r²SCAN+rVV10 predicts that Si-doped wurtzite AlN with Si on 6.25% of cation sites and charge-compensating vacancies on 2.08% of cation sites ((0001) thin film under 0% biaxial strain, one quasirandom Al44Si3N48 supercell) has an average Bader charge per Al atom of 2.50 e, an average Bader charge per Si atom of 3.16 e and an average Bader charge per N atom of -2.49 e.
r²SCAN+rVV10 predicts that layered hexagonal Al0.75Sc0.25N alloyed with La (8.33% of the cation sublattice), flat layers imposed (in-plane lattice fixed to that of wurtzite (0001) at -1% biaxial strain, one Al32Sc12La4N48 special quasirandom structure) has an average Bader charge per Al atom of 2.50 e, an average Bader charge per La atom of 1.73 e, an average Bader charge per Sc atom of 1.85 e and an average Bader charge per N atom of -2.27 e.